{"formula": "Ti₆C₅O", "sg": "#12", "xc": "r2SCAN", "average imaginary part of the interband relative permittivity (800–2500 nm)": 13}
{"formula": "Y₂RuSn₂", "sg": "#12", "xc": "r2SCAN", "average imaginary part of the interband relative permittivity (800–2500 nm)": 26}
{"formula": "Sc5Ru4In", "sg": "P4/mmm", "xc": "r2SCAN", "average imaginary part of the interband relative permittivity (800–2500 nm)": 20}
{"formula": "Sc3NiPd2Ga3", "sg": "P-62m", "xc": "r2SCAN", "average imaginary part of the interband relative permittivity (800–2500 nm)": 30}
{"formula": "Ti₂Co₂Ir₂ZnIn", "sg": "#115", "xc": "r2SCAN", "average imaginary part of the interband relative permittivity (800–2500 nm)": 24}
{"formula": "YScZn2", "sg": "P4/mmm", "xc": "r2SCAN", "average imaginary part of the interband relative permittivity (800–2500 nm)": 15}
{"formula": "HfSiS", "sg": "#129", "xc": "r2SCAN", "average imaginary part of the interband relative permittivity (800–2500 nm)": 12}
{"formula": "La₂YIn₉", "sg": "#123", "xc": "r2SCAN", "average imaginary part of the interband relative permittivity (800–2500 nm)": 39}
{"formula": "SrLaCuSi3", "sg": "Fmmm", "xc": "r2SCAN", "average imaginary part of the interband relative permittivity (800–2500 nm)": 15}
{"formula": "Ti6P2O", "sg": "C2/m", "xc": "r2SCAN", "average imaginary part of the interband relative permittivity (800–2500 nm)": 38}
{"formula": "V₂Fe₃Zn", "sg": "#123", "xc": "r2SCAN", "average imaginary part of the interband relative permittivity (800–2500 nm)": 41}
{"formula": "Hf2ZnSi2", "sg": "C2/m", "xc": "r2SCAN", "average imaginary part of the interband relative permittivity (800–2500 nm)": 39}
{"formula": "KRh₂P₂", "sg": "#139", "xc": "r2SCAN", "average imaginary part of the interband relative permittivity (800–2500 nm)": 7.7}
{"formula": "NdRu₄B₄", "sg": "#142", "xc": "r2SCAN", "average imaginary part of the interband relative permittivity (800–2500 nm)": 30}
{"formula": "Sc2TaNbGe2", "sg": "P-4m2", "xc": "r2SCAN", "average imaginary part of the interband relative permittivity (800–2500 nm)": 22}
{"formula": "CaYAg4", "sg": "Cmmm", "xc": "r2SCAN", "average imaginary part of the interband relative permittivity (800–2500 nm)": 18}
{"formula": "Hf₂Be₁₇", "sg": "#194", "xc": "r2SCAN", "average imaginary part of the interband relative permittivity (800–2500 nm)": 30}
{"formula": "V3Fe2Pt3", "sg": "Immm", "xc": "r2SCAN", "average imaginary part of the interband relative permittivity (800–2500 nm)": 41}
{"formula": "VW4Cr5", "sg": "P4/mmm", "xc": "r2SCAN", "average imaginary part of the interband relative permittivity (800–2500 nm)": 35}
{"formula": "V4Mn2Fe3", "sg": "P-3m1", "xc": "r2SCAN", "average imaginary part of the interband relative permittivity (800–2500 nm)": 47}
{"formula": "YSc₂PtGa₃Ge₂", "sg": "#38", "xc": "r2SCAN", "average imaginary part of the interband relative permittivity (800–2500 nm)": 23}
{"formula": "NbPt₉Cu₂", "sg": "#123", "xc": "r2SCAN", "average imaginary part of the interband relative permittivity (800–2500 nm)": 57}
{"formula": "ScTiIn₂", "sg": "#123", "xc": "r2SCAN", "average imaginary part of the interband relative permittivity (800–2500 nm)": 22}
{"formula": "Sr2AuZn4Sn3", "sg": "P-4m2", "xc": "r2SCAN", "average imaginary part of the interband relative permittivity (800–2500 nm)": 21}
{"formula": "Cr3Rh2Ir3", "sg": "Immm", "xc": "r2SCAN", "average imaginary part of the interband relative permittivity (800–2500 nm)": 70}
{"formula": "NbFeAl₂", "sg": "#123", "xc": "r2SCAN", "average imaginary part of the interband relative permittivity (800–2500 nm)": 32}
{"formula": "Pd₅AuGe", "sg": "#123", "xc": "r2SCAN", "average imaginary part of the interband relative permittivity (800–2500 nm)": 31}
{"formula": "YIrIn₅", "sg": "#123", "xc": "r2SCAN", "average imaginary part of the interband relative permittivity (800–2500 nm)": 31}
{"formula": "Y₂Sc₂BiSb", "sg": "#107", "xc": "r2SCAN+rVV10", "average imaginary part of the interband relative permittivity (800–2500 nm)": 16}
{"formula": "Sc₄CTe₂Se", "sg": "#10", "xc": "r2SCAN", "average imaginary part of the interband relative permittivity (800–2500 nm)": 12}
{"formula": "Pd6Te", "sg": "R-3m", "xc": "r2SCAN", "average imaginary part of the interband relative permittivity (800–2500 nm)": 38}
{"formula": "SrMg₂Sn₂", "sg": "#11", "xc": "r2SCAN", "average imaginary part of the interband relative permittivity (800–2500 nm)": 18}